LAK on r2SCAN geometries gives an O atom (bonded to 3 In and 1 Ga; 3.28 Å from the defect) at interstitial H (charge -1; as H on metal; nearest metals In at 1.8 Å, In at 2.1 Å, In at 2.8 Å, Ga at 3.1 Å and In at 3.2 Å) in a-In–Ga–Zn–O with cation ratio In:Ga:Zn = 2:1:1 (remark: such values missed their lab check; a learned potential made the glass; usually not the lowest form at this charge) a nuclear quadrupole coupling constant C_Q of ¹⁷O of 2.28 MHz. PBE0-D3(BJ)//ωB97X-D3(BJ) gives the homogeneous gas-phase protolytic reaction between W(CH3)6 and HBr producing W(CH3)5Br and CH4 (remark: the same calculation in ωB97M-V missed its lab check on transition metals' reaction enthalpies) a ΔH_rxn at 298 K of -157.1 kJ/mol. ωB97M-V//ωB97X-D3(BJ) gives the gas-phase protolysis GeH4 + CH3C(O)OH → GeH3OC(CH3)(O) + H2 a ΔH_rxn at 298 K of -23.5 kJ/mol, a Gibbs free energy of reaction at 100 °C and 1 bar of -14.0 kJ/mol, a Gibbs free energy of reaction at 200 °C and 1 bar of -11.9 kJ/mol, a Gibbs free energy of reaction at 300 °C and 1 bar of -10.2 kJ/mol and a Gibbs free energy of reaction at 400 °C and 1 bar of -8.8 kJ/mol. DFT (r2SCAN) predicts that H_i in a-Sn-Zn-O (Sn:Zn = 2:1) (q = +1, O–H group with O–Sn = 2.07, 2.13 Å and H···O = 1.78 Å to the next O) (remark: a learned potential made the glass; this method's wavenumbers just missed their lab check) has a harmonic vibrational frequency of the O-H stretch of 3083 cm⁻¹, an O-H bond length of 1.000 angstrom and a Bader charge of H of 0.63 e. DD-PBE0 on HSE06 geometries gives Pd(Ti) in tetragonal STO [I4/mcm, No. 140] (charge -2, spin 1, about Ci symmetry, nucleus: Pd with 6 O at 2.12 Å, part of the defect and with the most spin) (remark: transition-metal guests' couplings missed their lab check; some of the distortion may be the host's own; the orbital term is left out, and may be large) an anisotropic hyperfine parameter b for ¹⁰⁵Pd (A∥ = a + 2b) of -0.87 MHz. HSE06 ΔSCF on r2SCAN geometries gives the B(N)–O(N) pair in h-boron nitride (at the measured lattice, charge -1, atom: O with 3 B at 1.44 to 1.59 Å, part of the defect) (remark: such values missed their lab check) an O 1s core-level binding energy shift relative to substitutional O on the N site in charge state +1 of -2.59 eV. LAK on r2SCAN geometries predicts that an O atom (bonded to 1 In, 1 Ga and 2 Zn; 2.64 Å from the defect) at an O vacancy with one H 3.6 Å away (charge -1; as H on metal; the missing O was bonded to 2 In and 1 Zn; the metals nearest to the vacant site are Zn at 1.4 Å, Ga at 1.5 Å, In at 2.4 Å, Zn at 2.9 Å and Zn at 3.5 Å) in a-InGaZnO4 obtained at a quenching rate of 3 K ps⁻¹ (remark: such values missed their lab check; a learned potential made the glass; metals trap two of the electrons, and in HSE06 such forms are almost never as stable as charge +1) has a nuclear quadrupole coupling constant C_Q of ¹⁷O of 2.28 MHz. RPBE//rev-vdW-DF2 gives SiHOCH(CH3)2 adsorbed on the (131) surface of C54-phase TiSi2 with mixed Si/Ti termination (lattice parameters a < b < c) (remark: the same calculation in rev-vdW-DF2 missed its lab check) a formation energy with CH4(g), H2O(g), SiH4(g) and H2(g) as reference species of 1.15 eV. r2SCAN-D4//ωB97X-D3(BJ) gives an intermediate of the gas-phase ligand exchange Co(Me-amd)2 + AlCl3 → Co(Me-amd)Cl + Al(Me-amd)Cl2 (quartet, with both the old and the new bonds; Me-amd: N,N'-dimethylacetamidinate) (remark: not checked against measurements) a relative enthalpy at 298 K (vs. separated reactants) of -231.0 kJ/mol. LAK on r2SCAN geometries gives an O atom (bonded to 2 In and 2 Zn; 3.78 Å from the defect) at an O vacancy holding one H (charge +1; as H on metal; the missing O was bonded to 2 In and 2 Zn; nearest metals Zn at 1.8 Å, In at 2.0 Å, In at 2.5 Å, Zn at 2.7 Å and In at 3.5 Å) in a-In–Ga–Zn–O with cation ratio In:Ga:Zn = 2:1:3 (remark: such values missed their lab check; a learned potential made the glass) a nuclear quadrupole coupling constant C_Q of ¹⁷O of 2.40 MHz. ωB97X-D3(BJ) gives gaseous TeMe(OtBu) (name: (tert-butoxo)(methyl)tellurium) a Te–C distance (center to ligand) of 2.115 angstrom, a Te–O distance of 1.954 angstrom and an angle C-Te-O of 96 degrees. PBEsol on HSE06 geometries predicts that Pd(Zr) in monoclinic zirconium dioxide (charge -1, spin 1/2, about C1 symmetry, nucleus: Pd with 6 O at 1.97 to 2.25 Å, part of the defect and with the most spin) has a local spin population from Voronoi analysis of 0.576 electrons. transition-state theory on r2SCAN+rVV10 predicts that the etch step (*N)2SiF2 + HF(g) + H2O(g) → (*N)SiF3 + *NH + H2O(g) (HF breaking the Si-N back bond, with H2O as the proton's relay; once the site has reacted with 1 HF) on amorphous Si3N4 with NH2 and NH surface densities of 4.3 and 4.3 nm⁻² (at the Si atom initially bonded to two F (1.59, 1.61 Å) and two N (1.73, 1.75 Å), 1.73 Å bond cleaved, 1.16 nm² surface cell) (remark: this method missed its lab check on barriers; a proton is already shared or passed in the adsorbed state; its edge-sharing tetrahedra may be unusually reactive; one patch of a glass that a learned potential made; one site of one small amorphous model; the surface is metastable, as it has a lower form) has a log10 of the rate constant in s⁻¹ for reaction from the adsorbed state at 25 °C of -12.7, a log10 of the rate constant in s⁻¹ for reaction from the adsorbed state at 250 °C of -2.2 and a log10 of the rate constant in s⁻¹ for reaction from the adsorbed state at 600 °C of 3.4. RPBE//rev-vdW-DF2 predicts that an adlayer of acac on Pt(111) (1.69 nm² cell, acac: acetylacetonate) (remark: not checked against measurements) has an E_f/adsorbate (mean) at 4.1 per nm², gas references CH4, H2O and H2 of 7.79 eV and an E_f/adsorbate (mean) at 5.3 per nm², gas references CH4, H2O and H2 of 8.16 eV. RPBE predicts that Re diffusion along the Σ7 (21-30)[0001] symmetric tilt grain boundary in hcp Ru (remark: the same calculation in r2SCAN missed its lab check) has a segregation energy from the Ru lattice interior, most stable bulk site as reference (negative = stable segregation) of -0.13 eV. DD-PBE0 on HSE06 geometries predicts that Pt(Ge) in argutite (germania) (charge +1, spin 1/2, about D2h symmetry, nucleus: Pt with 6 O at 1.91 to 1.95 Å, part of the defect and with the most spin) (remark: transition-metal guests' couplings missed their lab check; the orbital term is left out, and may be large) has a ¹⁹⁵Pt dipolar hyperfine constant A_dip (A_∥ = A_iso + 2A_dip) of -204 MHz. r2SCAN on r2SCAN+rVV10 geometries gives 2H-WSe2:O (P63/mmc, [O] = 6.7×10²⁰ cm⁻³, 2.08% of Se sites) (bulk layered material, ordered neutral dopants, lattice constants fixed at pristine r2SCAN+rVV10 values, SOC neglected) (remark: not checked against measurements) a dopant-induced shift of the lowest CBM sublevel of 0.021 eV, an unfolded spectral weight of the lowest component of the split conduction band minimum of 71 %, a ΔE of the second-lowest split CBM level (doped minus undoped) of 0.069 eV, a spectral weight of the second-lowest level of the split conduction band edge of 13 %, an energy change from undoped to doped crystal for the third-lowest sublevel of the conduction band minimum of 0.130 eV and a w_3 of the split conduction band minimum of 11 %. RPBE on r2SCAN geometries predicts that Na(Mo) in MoN (molybdenum mononitride) [Pnma, No. 62] (chemical potentials bounded by the elemental phases or spontaneous vacancy formation, competing compounds not considered) (remark: not checked against measurements; the perfect host can distort, which makes this less sure) has a defect formation energy of dissolved Na, Mo-rich chemical potentials, bulk Na reference of 0.82 eV and a defect formation energy of dissolved Na, N-rich chemical potentials, bulk Na reference of 0.38 eV. r2SCAN+rVV10 gives the reaction Co(C5H5)(CO)* → Co(C5H5)* + CO* (further dissociation; following CoCp(CO)2 → Co(C5H5)(CO)* + CO*; the grafted Co is bonded to four W of the surface) on W(110) clean surface (cell cross-section 1.13 nm² parallel to the surface) a zero-point energy correction to the activation energy of -0.02 eV and a change in zero-point energy on reaction of -0.01 eV. ωB97M-V/SMD//B3LYP-D4 gives the aqueous oxidation of the Si-H bond of Si(CH3)3-H (a cluster model of hydrogen-rich SiC or SiCO) by HO2⁻ (explicit solvation by 3 further H2O, 1 mol/L etchant, a pathway other than the lowest identified, oxidation proceeding in one step) (remark: this method missed its lab check) a ΔG‡(25 °C, largest rise from reactants or any earlier minimum) of 112.8 kJ/mol. HSE06 on r2SCAN geometries predicts that 3C-SiC (F-43m) with Mg on 1.56% of the C sites (7.6×10²⁰ cm⁻³) (periodic array of neutral dopants, at the undoped r2SCAN lattice, site symmetry 3m, no spin-orbit coupling) (remark: not checked against measurements; another form is close in energy, and other methods may prefer it) has a VBM energy of the doped crystal relative to the pristine VBM, after alignment at the host cores of -0.071 eV, a spectral weight P_Km(k) of the valence band edge state of 87 %, a fraction of the valence band edge state on magnesium of 0.1 %, a change in CBM energy due to doping, with the host atom cores as reference of 0.006 eV, a remaining spectral weight at the bottom of the conduction band of 93 % and a Mg-projected weight of the conduction-band edge of 1.6 %. DFT (r2SCAN) predicts that substitutional H (H_Al) in the off-centre configuration in Ni2Al3 [P-3m1, No. 164] (crystallographic position 2d, occupied by Al in the ideal crystal) has a point-defect relaxation volume from a 180-site supercell calculation of -2.6 Å3 and a Bader charge of the H defect atom of -0.38 e. HSE06 ΔSCF on r2SCAN+rVV10 geometries predicts that a surface Si atom (bonded to H and 2 Si, and to C of the adsorbate; 1.4 Å below the adsorbate-free surface's top heavy atom) beside reacted HCHO (inserted into a surface Si-Si bond) on (2×1)-reconstructed Si(100) surface with one Si–OH and one Si–H per dimer, all Si–OH on the same side of the row (adsorbate coverage of 0.85 per nm²) (remark: the surface is metastable, as it has a lower form; other products may be lower) has a Si 2p3/2 binding energy (referenced to the vacuum level of the adsorbate-free surface, calibrated to one measured line) of 104.11 eV and a binding energy offset of the silicon 2p3/2 photoemission peak from the substrate's own peak of 0.43 eV. rev-vdW-DF2//r2SCAN+rVV10 predicts that the reaction Zr(C2H5)3* + F* + C2H6(g) → Zr(C2H5)4* + HF(g) at a top Zr atom (originally bonded to 6 F; already out on the surface, 6.4 Å from its lattice site) on ZrO2(-111) (monoclinic, fluorinated surface, 18.0 F/nm²) (restructured surface, 1.33 nm² supercell) (remark: not checked against measurements; includes a rearrangement of the surface; the surface has many rebuilt forms, and lower ones may exist; the surface is metastable, as it has a lower form) has a reaction energy of the ligand's uptake of 2.96 eV.